{"formula": "tetragonal barium tungsten oxide", "case": "Zr dopant on a W site, 1 in 8", "xc": "PBEsol", "substitution energy [eV]": 3.14}
{"formula": "Ba2YSnO6", "sg": "Fm-3m", "xc": "HSE06", "Poisson's ratio (Voigt–Reuss–Hill average)": 0.296}
{"formula": "NaLiBe2P2", "sg": "P-3m1, No. 164", "case": "(11-20) slab, 9.1 Å film", "xc": "r2SCAN", "ionization potential [eV]": 4.66}
{"formula": "IrAgCu2Al4", "sg": "P3m1, No. 156", "case": "neutral O at an interstitial site, 32-atom cell", "xc": "r2SCAN", "density of states within about 0.4 eV of the Fermi energy [states/eV per atom]": 0.251}
{"formula": "Sr3Al2Ge4", "sg": "C2/m, No. 12", "case": "(110) slab, 3.9 Å film", "xc": "optB88-vdW", "remark": "doubtful: it includes the strain energy of another functional's geometry", "surface energy γ [J/m2]": 0.84}
{"formula": "Co5Ni2", "sg": "C2/m, No. 12", "case": "(001) slab, 16.2 Å film", "xc": "PBEsol", "total magnetic moment per atom [μB/atom]": 1.39}
{"formula": "YTi2Al4", "sg": "I4/mmm, No. 139", "case": "(100) slab, 6.8 Å film", "xc": "HISS", "density of states within about 0.2 eV of the Fermi energy [states/eV per atom]": 0.648}
{"formula": "Zr3InN", "sg": "Cmcm", "xc": "r2SCAN", "density of states within about 0.4 eV of the Fermi energy [states/eV per atom]": 0.529}
{"formula": "Mg3La3Pd2In", "sg": "P-62m, No. 189", "case": "(10-10) slab, 19.6 Å film", "xc": "HSE06", "remark": "doubtful: it includes the strain energy of another functional's geometry", "surface energy γ [J/m2]": 0.98}
{"formula": "BaMg2AgIn", "sg": "I4mm, No. 107", "xc": "HSE06", "density of states within about 0.4 eV of the Fermi energy [states/eV per atom]": 0.635, "G_H [GPa]": 12.24, "Hill Young's modulus E_H [GPa]": 32.82, "C11 [GPa]": 41.08, "C12 [GPa]": 29.38, "C13 [GPa]": 30.56}
{"formula": "MgScHf", "sg": "P4/nmm, No. 129", "case": "(100) slab, 11.1 Å film", "xc": "BEEF-vdW", "work function Φ [eV]": 3.41}
{"formula": "LaRhPdSi2", "sg": "I-4m2, No. 119", "xc": "r2SCAN+SOC", "theoretical bandgap [eV]": 0.00}
{"formula": "Cs2Ru4AsP3", "sg": "Amm2", "xc": "r2SCAN", "mean P–neighbor distance (4 nearest neighbors) [angstrom]": 2.293}
{"formula": "Hf3ZrW4Ag4", "sg": "I4mm, No. 107", "xc": "PET-OMat-S (machine-learned potential)", "G_H [GPa]": 59.65, "Hill Young's modulus E_H [GPa]": 158.2, "maximum zone-centre phonon frequency ω_max of the modelled cell [cm^-1]": 205.3, "HfWAg–ZrWAg mixing energy (P4/nmm endmembers as reference) [meV/atom]": 1.903, "Poisson's ratio (Voigt–Reuss–Hill average)": 0.326, "polycrystalline longitudinal sound velocity [km s⁻¹]": 4.122}
{"formula": "MgSc3Fe2", "sg": "P4/mmm, No. 123", "xc": "r2SCAN-L", "density of states within about 0.2 eV of the Fermi energy [states/eV per atom]": 0.888}
{"formula": "Ba3ZrTi2O9", "sg": "Amm2, No. 38", "case": "neutral vacant Ba site (site 2 of 2), 30-atom cell", "xc": "PBEsol", "remark": "doubtful: the moment doesn't fit the electron count, so bands are partly filled on this k-mesh", "total spin moment m_s of the cell [μB]": 1.268, "largest on-site spin moment [μB]": 0.204}
{"formula": "TiMoSe4", "sg": "C2/m, No. 12", "case": "sheet, 2 layers", "xc": "HSE06+D3(BJ)", "work function Φ [eV]": 5.94}
{"formula": "SrPb2SnO", "sg": "P4/mmm", "xc": "PBEsol", "compression modulus [GPa]": 57}
{"formula": "BaMg4In8", "sg": "C2/m, No. 12", "case": "neutral H at an interstitial site, 26-atom cell", "xc": "MS1", "density of states within about 0.4 eV of the Fermi energy [states/eV per atom]": 0.373}
{"formula": "Cd5ZnO6", "sg": "C2/m, No. 12", "case": "(010) slab, 4.9 Å film", "xc": "PBEsol", "remark": "doubtful", "work function Φ [eV]": 4.68}
{"formula": "Mn2NiPd9Ga2", "sg": "Cm", "case": "far pair", "xc": "r2SCAN", "shortest Ni–Ni distance [angstrom]": 4.797}
{"formula": "Ca2CuN2", "sg": "I4/mmm, No. 139", "case": "Cd dopant on a Cu site, 1 in 9", "xc": "r2SCAN", "unit-cell edge length a [angstrom]": 3.532, "c-axis lattice parameter [angstrom]": 12.44, "average bond length at the dopant site (2 nearest neighbors) [angstrom]": 2.013, "relative change in volume per atom [%]": 1.277}
{"formula": "VNi2Al", "sg": "Fm-3m, No. 225", "case": "(110) slab, 6.1 Å film", "xc": "LDA", "work function Φ [eV]": 4.74}
{"formula": "Sc5Ir4In", "sg": "P4/mmm, No. 123", "case": "(110) slab, 6.6 Å film", "xc": "r2SCAN", "average nearest-neighbor distance ⟨d_NN⟩ [angstrom]": 2.729, "slab thickness between the outermost nuclei [angstrom]": 4.761, "shortest interatomic contact [angstrom]": 2.651}